Compound, Space group, Theory, Remark, Formation enthalpy [eV atom⁻¹], observed
AgAu3In8, "Pm-3m, cubic", r2SCAN+rVV10, doubtful: it includes the strain energy of another functional's geometry, -0.2, -
SrSn5Te6, C2/m, PBEsol, -, -0.5, -
Nb8TeSe3, "I4mm, tetragonal", rVV10, -, -0.4, -
TaAsO5, "P4/n, tetragonal", PBEsol, -, -2.1, -
CsCaCO3F, "P-6m2, hexagonal", PBEsol, -, -2.4, -
GeS2, Pa-3, MACE-MPA-0 (machine-learned potential), doubtful: it includes the strain energy of another functional's geometry, 0.1, GeS2 (phase not stated): formation enthalpy = -125.4 kJ/mol (298 K)
Na4CsI5, "Immm, orthorhombic", r2SCAN, -, -1.6, -
ZrPtIn, "P63/mmc, hexagonal", r2SCAN, -, -0.9, -
Ta2Co3Ni, R-3m, r2SCAN, -, -0.1, -
TiWGe2Si2, F222, r2SCAN+SOC, -, -0.2, -
ZrSnS4, "P2/m, monoclinic", rev-vdW-DF2, -, -1.0, -
ZrSc3Mo6Cr2, R3m, LDA, doubtful: it includes the strain energy of another functional's geometry, 0.0, -
C40 VSi2, -, r2SCAN+rVV10, -, -0.5, "formation enthalpy = -122.2 kJ/mol (hexagonal, 298 K)"
ScInAlN3, "P3m1, trigonal", PET-MAD-S 1.6 (machine-learned potential), -, -1.1, -
TaNbAs2, "Pc, monoclinic", r2SCAN, -, -0.7, -
Li2AgPS4, "I-42m, tetragonal", PBEsol+D3(BJ), -, -0.8, -
WCo3Al2, "P4/mmm, tetragonal", r2SCAN+rVV10, -, -0.3, -
TiSiC2, P3m1, PET-OMAD-S (machine-learned potential), -, -0.1, -
Cu2GaAlO4, "Pmma, orthorhombic", PBEsol, -, -1.7, -
FeC2, Pmmn, LDA, doubtful: it includes the strain energy of another functional's geometry, 0.4, -
SnGe3, "I-42d, tetragonal", r2SCAN, -, 0.0, -
LaAuZnGa2, "I-4m2, tetragonal", MACE-MPA-0 (machine-learned potential), -, -0.6, -
HfGe, "Cmcm, orthorhombic", r2SCAN+SOC, doubtful: it includes the strain energy of another functional's geometry, -0.7, -
ScHf5, "P-62m, hexagonal", vdW-DF-cx, doubtful: it includes the strain energy of another functional's geometry, 0.0, -
CdHgZn4S2Te4, C222, HSE06, -, -0.6, -
NaRb2TeF, P4/mmm, PBEsol+D3(BJ), -, -1.7, -
Ga4AlP4As, "Imm2, orthorhombic", optB86b-vdW, doubtful: it includes the strain energy of another functional's geometry, -0.4, -
HfNbMn2, "P4/mmm, tetragonal", BEEF-vdW, -, -0.2, -
Rh2InSn3, "Fmm2, orthorhombic", r2SCAN, -, -0.4, -
Sr2Se3, I41md, SOGGA, -, -1.5, -
CoAu2CuSn2, Immm, AM05, not the ground state; doubtful: it includes the strain energy of another functional's geometry, -0.1, -
MgAuP, "P4/nmm, tetragonal", PBEsol, -, -0.3, -